{"compound": "trigonal H2Sb2HfO6", "space_group": "P-3m1", "system": "at p = 6 GPa", "method": "HSE06@PBE", "theoretical band gap [eV]": 4.48}
{"compound": "rhombohedral AlBNSb", "space_group": "R3m", "method": "HSE06", "theoretical band gap [eV]": 0.00}
{"compound": "tetragonal Zn2SeS", "space_group": "P-4m2", "system": "(001) plane strained biaxially by +2%, remaining dimensions unchanged", "method": "HSE06", "theoretical band gap [eV]": 2.34}
{"compound": "FeSe", "space_group": "Cmme", "system": "+3% uniaxial strain along [010], other dimensions held", "method": "rev-vdW-DF2", "theoretical band gap [eV]": 0.00}